When monoclinic GdWB3 (P21/m, No. 11) is calculated with GGA-PBE, the formation enthalpy is -0.55 eV per atom.
We ran r²SCAN+rVV10 on tetragonal BaAu2S2 (I41/amd, No. 141) and found that its formation enthalpy is -1.07 eV per atom.